Simulation summary

Within r²SCAN+rVV10 with HSE06 band edges, the CaSO4(100)/tetragonal ZrO2(101) heterointerface is found to have a valence band discontinuity ΔEv (positive if higher in CaSO4) of -0.395 eV and a conduction band discontinuity ΔEc (positive if higher in CaSO4) of 2.13 eV.
Within r²SCAN+rVV10 with HSE06 band edges, the MgS(100)/rhombohedral GeTe(11-20) heterointerface, coincidence cell 2 is found to have a valence band discontinuity ΔEv (positive if higher in MgS) of -1.30 eV and a conduction band discontinuity ΔEc (positive if higher in MgS) of 1.83 eV.
Pm-3m CsCl(110) on P-4m2 AlInAs2(112) [zincblende (110)] was studied in r²SCAN+rVV10 with HSE06 band edges, where its valence band discontinuity ΔEv (positive if higher in CsCl) equals -3.93 eV and its conduction band discontinuity ΔEc (positive if higher in CsCl) equals 1.26 eV.
Pnma SrHfO3(010) on P-4m2 AlInP2(100) [zincblende (110)], fit 4 was studied in r²SCAN+rVV10 with HSE06 band edges, where its valence band discontinuity ΔEv (positive if higher in SrHfO3) equals -3.47 eV and its conduction band discontinuity ΔEc (positive if higher in SrHfO3) equals 0.0900 eV.